DFT results

Within BEEF-vdW, a (110) slab of YNiF<sub>5</sub> (space group C2/c, no. 15) (film 10.1 angstroms in thickness) (remark: not the ground state) is found to have an E<sub>vac</sub> − E<sub>CBM</sub> of 6.55 eV.

Within vdW-DF, potassium-site calcium (Ca<sub>K</sub>) in K<sub>2</sub>CuNiF<sub>6</sub> (space group I4/mmm, no. 139) (1/6 substitution) is found to have a M<sub>tot</sub> per cell of 4 Bohr magnetons and a largest local magnetic moment (spin contribution) of 1.538 Bohr magnetons.

Sr<sub>8</sub>S<sub>2</sub>TeSe<sub>5</sub> (space group Immm, no. 71) was studied in r2SCAN, where its volume equals 30.9 Å3/atom.

Within PBEsol, a (010) slab of SrCa<sub>5</sub>O<sub>6</sub> (space group C2/m, no. 12) (film 10.3 angstroms in thickness) is found to have an E<sub>vac</sub> − E<sub>CBM</sub> of 1.39 eV.

Germanium-site beryllium (Be<sub>Ge</sub>) in phenacite-type Ge<sub>3</sub>N<sub>4</sub> (1/18 substitution) was studied in PET-OMat-S (machine-learned potential), where its energy of substitution equals 1.00 eV.

Within TM, a neutral vacancy on the tin sublattice (V<sub>Sn</sub>) (site 1 of 2) in Pb<sub>3</sub>CdSn<sub>2</sub>Te<sub>6</sub> (space group Pm, no. 6) (relative to the pure elements, supercell of 24 atoms) (remark: doubtful: it includes the strain energy of another functional's geometry) is found to have a formation energy of 1.10 eV.

Ba<sub>3</sub>SrCa<sub>4</sub>Sn<sub>4</sub> (space group Pm, no. 6) was studied in r2SCAN, where its calculated E<sub>g</sub> equals 0.53 eV.

Within r2SCAN, Ca substituting for Ba in Ba2N2At (space group P-1) (1 in 12) is found to have a DOS within ~0.4 eV of E<sub>F</sub> of 0.387 states/eV per atom.

The (100) surface of LaBS3 (space group P21/m) (10.0 Å film) was studied in HISS, where its E<sub>vac</sub> − E<sub>CBM</sub> equals 3.58 eV.

Within PBEsol, a neutral vacancy on the palladium sublattice (V<sub>Pd</sub>) (site 2 of 4) in Pd<sub>7</sub>Cu<sub>4</sub>In (space group P-1, no. 2) (24-atom supercell) (remark: doubtful: the average over energy may be far from the value at the Fermi level itself, and can even change the other way) is found to have a DOS within ~0.4 eV of E<sub>F</sub> of 0.604 states/eV per atom.

Within HISS, a (001) slab of CaMgS<sub>2</sub> (space group Cmcm, no. 63) (film 16.4 angstroms in thickness) is found to have a calculated lowest direct band-gap energy E<sub>dir</sub> of 4.769 eV.

Within LDA, Cu<sub>2</sub>Hg<sub>4</sub>Al<sub>2</sub>TeSe<sub>7</sub> (space group Pm, no. 6) (remark: doubtful: it includes the strain energy of another functional's geometry) is found to have a ΔE<sub>mix</sub> vs. Pmn21 CuHg<sub>2</sub>AlTe<sub>4</sub> and Pmn21 CuHg<sub>2</sub>AlSe<sub>4</sub> of 8.256 meV/atom.

Scandium-site hafnium (Hf<sub>Sc</sub>) in YSc<sub>2</sub>N<sub>3</sub> (space group P-3m1, no. 164) (1/8 substitution) was studied in PET-OMat-S (machine-learned potential), where its energy of substitution equals -0.65 eV.

Within PET-OMat-S (machine-learned potential), the (100) surface of Mg6RhAg (space group I4/mmm) (4.6 Å film) is found to have a surface energy of 0.82 J/m2.

A (001) slab of Ba<sub>4</sub>In<sub>2</sub>O (space group I4<sub>1</sub>/amd, no. 141) (film 22.8 angstroms in thickness) was studied in HSE06 (remark: doubtful: it includes the strain energy of another functional's geometry), where its surface energy equals 0.55 J/m2.

Within PBEsol, IrPtGe2Si2 (space group C2/m) is found to have a length of lattice vector a of 7.135 Å, a lattice constant b of 4.130 Å, a cell length c of 7.161 Å, a D<sub>calc</sub> of 9.844 g/cm³, a nearest-neighbor distance averaged over all atoms of 2.513 Å and a mean Pt–neighbor distance (8 nearest neighbors) of 2.536 Å.